a-InGaZnO₄ (cooling rate 270 K/ps), Zn atom (bonded to 4 O; 2.91 Å from the defect) at interstitial H (charge +1; as a hydroxyl; nearest metals Ga at 2.4 Å, Zn at 2.4 Å, Zn at 2.6 Å, Zn at 2.9 Å and Zn at 3.2 Å); HSE06 on r²SCAN geometries (remark: such values missed their lab check; a learned potential made the glass); quadrupole coupling C_Q of ⁶⁷Zn -25.3 MHz